{"formula": "SrAlSn", "sg": "P3m1", "xc": "isotropic Eliashberg theory in r²SCAN", "Tc obtained from the isotropic Eliashberg equations with the r²SCAN functional [K]": 1.5}
{"formula": "Zr4Al2C5", "sg": "P-3m1", "xc": "isotropic Eliashberg theory in r²SCAN", "Tc obtained from the isotropic Eliashberg equations with the r²SCAN functional [K]": 18.7}
{"formula": "Li2Y2MgHfZr3N8", "sg": "P3m1", "xc": "isotropic Eliashberg theory in r²SCAN", "Tc obtained from the isotropic Eliashberg equations with the r²SCAN functional [K]": 0.5}
{"formula": "ZnTi6N4", "sg": "Cmcm", "xc": "isotropic Eliashberg theory in r²SCAN", "Tc obtained from the isotropic Eliashberg equations with the r²SCAN functional [K]": 0.6}
{"formula": "BaNb6S8", "sg": "P-6", "xc": "isotropic Eliashberg theory in r²SCAN", "Tc obtained from the isotropic Eliashberg equations with the r²SCAN functional [K]": 0.0}
{"formula": "RaAu", "sg": "Cmcm", "xc": "isotropic Eliashberg theory in r²SCAN", "Tc obtained from the isotropic Eliashberg equations with the r²SCAN functional [K]": 0.0}
{"formula": "Ba6IrAu", "sg": "Fdd2", "xc": "isotropic Eliashberg theory in r²SCAN", "Tc obtained from the isotropic Eliashberg equations with the r²SCAN functional [K]": 0.0}
{"formula": "Hf7Te2S", "sg": "R-3m", "xc": "isotropic Eliashberg theory in r²SCAN", "Tc obtained from the isotropic Eliashberg equations with the r²SCAN functional [K]": 2.6}
{"formula": "HoAu", "sg": "Cmcm", "xc": "isotropic Eliashberg theory in r²SCAN", "Tc obtained from the isotropic Eliashberg equations with the r²SCAN functional [K]": 0.1}
{"formula": "NbMo3N", "sg": "P4/nmm", "xc": "isotropic Eliashberg theory in r²SCAN", "Tc obtained from the isotropic Eliashberg equations with the r²SCAN functional [K]": 0.1}
{"formula": "YbHg2", "sg": "P6/mmm", "xc": "isotropic Eliashberg theory in r²SCAN", "Tc obtained from the isotropic Eliashberg equations with the r²SCAN functional [K]": 0.0}
{"formula": "In3S4", "sg": "P3m1", "xc": "isotropic Eliashberg theory in r²SCAN", "Tc obtained from the isotropic Eliashberg equations with the r²SCAN functional [K]": 0.5}